When Fe on Al's site in zinc-blende AlAs (F-43m) (in its lowest form at each charge) is calculated with DD-r²SCAN (remark: not checked against measurements), the acceptor ionization energy (0/-1) is 1.11 eV, the dε(0/-1)/dP, referenced to the VBM is 13 meV/GPa and the pressure coefficient of the depth of the (0/-1) charge transition level below the conduction band edge is -31 meV/GPa.
We ran hybrid DFT (HSE06) on F on O's site in amorphous In-Ga oxide (In:Ga = 1:2) (mean over 3 sites with 2 In + 1 Ga around the defect's anion, Fermi level at the conduction band minimum, against ½F2 and ½O2) (remark: a learned potential made the glass; not checked against measurements; some sites trap no further electrons) and found that its defect formation energy E^f[X^q] for q = +1 is -0.59 eV.
We ran optB88-vdW//rev-vdW-DF2 on SiH3CH3 on δ-Ni2Si(100) in the b < a < c setting, Ni-terminated, precovered with CH3 (7.6 nm⁻²) (in-plane cell area 1.05 nm²) (remark: the same calculation in rev-vdW-DF2 missed its lab check on clean surfaces; it may split as it lands; it binds differently on the clean surface) and found that its change in adsorbate binding energy from the clean surface (positive = weakened, negative = strengthened) is 1.34 eV.
We ran ωB97X-D3(BJ) on the gas-phase oxidative addition NbHCp2 + N2H4 → NbH(NH2)2Cp2 and found that its q_Hirshfeld(Nb) in the product is 0.65 e.
We ran DFT (PBEsol) on gallium atoms randomly occupying aluminum lattice sites in RuAl (ruthenium aluminide) (Pm-3m, #221) (concentration 50% on the aluminum sublattice, 25.0 per 100 sites overall) and found that its smallest nearest-neighbour separation between aluminum atoms is 2.94 Å, its shortest Al–Ga distance is 2.95 Å, its shortest Al–Ru distance is 2.56 Å, its smallest nearest-neighbour separation between gallium atoms is 2.97 Å, its shortest Ga–Ru distance is 2.55 Å and its smallest nearest-neighbour separation between ruthenium atoms is 2.93 Å.
We ran hybrid DFT (HSE06) on the (Cd_Ga + Zn_Ga) complex in wurtzite gallium nitride (P6_3mc, #186) (overall spin moment 1 μB when the defect charge is -1, 0 μB when it is -2, metastable arrangement when it is -2) (remark: the pair isn't bound at some charges; from an extrapolated curve; such barriers missed their lab check, and real ones can be far lower) and found that its ΔEb for hole capture, q = -2 (classical, from potential energy curves along the configuration coordinate) is 0.80 eV.
We ran hybrid DFT (HSE06) on HfO2:(Al,W) in the polar Pca2₁ phase, on 6.25% and 3.12% of cation sites respectively (no applied stress, one SQS realization with cell contents Hf29Al2WO64) (remark: not checked against measurements; uncertain, as one strain is very soft) and found that its Hill bulk modulus, BH is 162 GPa and its shear modulus (Voigt–Reuss–Hill average) is 89 GPa.
When the reaction SiH4* → SiH3* + H* on Si-terminated PtSi(011) (axes b < a < c) precovered with 3.8 CH2CHCH2 per nm² (in-plane cell area 1.58 nm²) is calculated with RPBE//rev-vdW-DF2 (remark: the barrier may be too low, as DFT didn't follow the whole path), the activation barrier for the back reaction starting from separately adsorbed products is 1.82 eV and the apparent activation barrier, referenced to the gas-phase reactant is 1.28 eV.